{"compound": "Al₄PSb₃", "space_group": "Amm2, orthorhombic", "system": "in the Ga₄PSb₃ lattice", "method": "PBE", "mean nearest-neighbour (NN) spacing [Å]": 2.549, "⟨d⟩ from the Al site to its 4 NNs [Å]": 2.621}
{"compound": "Ga₂SeTe₂", "system": "2D sheet, in the Sc₂SeTe₂ lattice", "method": "PBE", "mean nearest-neighbour (NN) spacing [Å]": 2.765, "thickness d from the bottommost to the topmost atom [Å]": 6.356, "⟨d⟩ from the Ga site to its 6 NNs [Å]": 2.812}
{"compound": "Ba₃In₂O₆", "space_group": "I4/mmm, tetragonal", "system": "+2.4% [001] uniaxial strain, lateral dimensions fixed", "method": "PBEsol", "mean nearest-neighbour (NN) spacing [Å]": 2.266, "smallest first-neighbour distance of indium [Å]": 2.092, "maximum distance from In to its first-shell neighbors [Å]": 2.135}
{"compound": "V2AsPO8", "space_group": "I-4", "system": "on the lattice of Al2AsPO8", "method": "PBEsol", "mean nearest-neighbour (NN) spacing [Å]": 1.676, "⟨d⟩ from the V site to its 4 NNs [Å]": 1.873}
{"compound": "SrHg2As2", "space_group": "I4/mmm", "system": "on the lattice of BaHg2As2", "method": "PBEsol", "mean nearest-neighbour (NN) spacing [Å]": 2.871, "⟨d⟩ from the Sr site to its 16 NNs [Å]": 3.642}
{"compound": "YIn₂AlO₆", "space_group": "R3, rhombohedral", "system": "in the ScIn₂AlO₆ lattice", "method": "PBEsol", "mean nearest-neighbour (NN) spacing [Å]": 1.971, "⟨d⟩ from the Y site to its 6 NNs [Å]": 2.248}
{"compound": "Fe2CuNi5", "space_group": "Pmmm", "system": "+1% biaxial strain in the (001) plane, other dimensions held", "method": "PBE", "mean nearest-neighbour (NN) spacing [Å]": 2.508, "smallest first-neighbour distance of copper [Å]": 2.531, "maximum distance from Cu to its first-shell neighbors [Å]": 2.576}
{"compound": "Ag₄PdNiSn₂", "space_group": "P4̄m2, tetragonal", "system": "sheared by +3% between the [001] and [110] axes", "method": "PBEsol", "mean nearest-neighbour (NN) spacing [Å]": 2.724, "smallest first-neighbour distance of silver [Å]": 2.750, "maximum distance from Ag to its first-shell neighbors [Å]": 3.048}
{"compound": "Sb₄TeSe", "space_group": "P3̄m1, trigonal", "system": "in the Bi₄TeSe lattice", "method": "PBEsol", "mean nearest-neighbour (NN) spacing [Å]": 2.965, "mean first-shell distance at the Sb site [Å]": 3.096}
{"compound": "Sc₄O₃Se₃", "space_group": "P2/m, monoclinic", "system": "in the Sc₄O₃S₃ lattice", "method": "PBE", "mean nearest-neighbour (NN) spacing [Å]": 2.281, "mean first-shell distance at the Se site [Å]": 2.802}
{"compound": "GeSi₃O₈", "space_group": "C2, monoclinic", "system": "under biaxial strain of -2.25% in the (001) plane, other dimensions fixed", "method": "PBE", "mean nearest-neighbour (NN) spacing [Å]": 1.639, "smallest first-neighbour distance of germanium [Å]": 1.754, "maximum distance from Ge to its first-shell neighbors [Å]": 1.755}
{"compound": "W₂Mo₂S₃Te₅", "space_group": "Pm, monoclinic", "system": "under biaxial strain of -3.6% in the (001) plane, other dimensions fixed", "method": "rev-vdW-DF2", "mean nearest-neighbour (NN) spacing [Å]": 2.580, "smallest first-neighbour distance of tellurium [Å]": 2.686, "maximum distance from Te to its first-shell neighbors [Å]": 2.726}
{"compound": "HfTiVTe₆", "space_group": "P3m1, trigonal", "system": "in the HfZrVTe₆ lattice", "method": "PBE+D3(BJ)", "mean nearest-neighbour (NN) spacing [Å]": 2.784, "⟨d⟩ from the Ti site to its 6 NNs [Å]": 2.769}
{"compound": "Ga2O3", "space_group": "C2/c", "system": "on the lattice of Ru2O3", "method": "PBE", "mean nearest-neighbour (NN) spacing [Å]": 1.939, "⟨d⟩ from the Ga site to its 6 NNs [Å]": 2.067}
{"compound": "Sc2Ge3Te6", "space_group": "R3m", "system": "+2% biaxial strain in the (0001) plane, other dimensions held", "method": "rev-vdW-DF2", "mean nearest-neighbour (NN) spacing [Å]": 2.860, "smallest first-neighbour distance of germanium [Å]": 2.807, "maximum distance from Ge to its first-shell neighbors [Å]": 2.826}
{"compound": "In₂GaAl₂Sb₅", "space_group": "Cm, monoclinic", "system": "under biaxial strain of -4.5% in the (001) plane, other dimensions fixed", "method": "r2SCAN", "mean nearest-neighbour (NN) spacing [Å]": 2.619, "smallest first-neighbour distance of aluminum [Å]": 2.584, "maximum distance from Al to its first-shell neighbors [Å]": 2.615}
{"compound": "aluminum tantalate (AlTaO₄)", "space_group": "C2/m, monoclinic", "system": "under biaxial strain of -3% in the (001) plane, other dimensions fixed", "method": "PBEsol", "mean nearest-neighbour (NN) spacing [Å]": 1.827, "smallest first-neighbour distance of tantalum [Å]": 1.805, "maximum distance from Ta to its first-shell neighbors [Å]": 2.255}
{"compound": "MnFePt6", "space_group": "P4/mmm", "system": "on the lattice of MnFeNi6", "method": "PBE", "mean nearest-neighbour (NN) spacing [Å]": 2.512, "⟨d⟩ from the Pt site to its 12 NNs [Å]": 2.516}
{"compound": "Co₂GeSi", "space_group": "P2₁, monoclinic", "system": "under biaxial strain of -2.4% in the (100) plane, other dimensions fixed", "method": "PBE", "mean nearest-neighbour (NN) spacing [Å]": 2.317, "smallest first-neighbour distance of silicon [Å]": 2.298, "maximum distance from Si to its first-shell neighbors [Å]": 2.816}
{"compound": "VSiC₂", "space_group": "Pm, monoclinic", "system": "in the HfSiC₂ lattice", "method": "PBEsol", "mean nearest-neighbour (NN) spacing [Å]": 1.957, "mean first-shell distance at the V site [Å]": 2.254}
{"compound": "Ga₃AsSb₂", "space_group": "P3m1, trigonal", "system": "in the In₃AsSb₂ lattice", "method": "PBEsol", "mean nearest-neighbour (NN) spacing [Å]": 2.711, "⟨d⟩ from the Ga site to its 4 NNs [Å]": 2.764}
{"compound": "Co₈Ge₅Si₃", "space_group": "R3, rhombohedral", "system": "sheared by +4.5% between the [0001] and [11̄00] axes", "method": "PBE", "mean nearest-neighbour (NN) spacing [Å]": 2.338, "smallest first-neighbour distance of germanium [Å]": 2.334, "maximum distance from Ge to its first-shell neighbors [Å]": 2.893}
{"compound": "Pb₂AlTaO₆", "space_group": "P4/mmm, tetragonal", "system": "under biaxial strain of +1% in the (001) plane, other dimensions fixed", "method": "PBE", "mean nearest-neighbour (NN) spacing [Å]": 2.119, "smallest first-neighbour distance of lead [Å]": 2.639, "maximum distance from Pb to its first-shell neighbors [Å]": 3.017}
{"compound": "gallium telluride (GaTe)", "system": "2D sheet", "method": "PBEsol", "mean nearest-neighbour (NN) spacing [Å]": 2.544, "thickness d from the bottommost to the topmost atom [Å]": 4.972, "unit-cell edge length a [Å]": 4.051, "⟨d⟩ from the Te site to its 3 NNs [Å]": 2.663}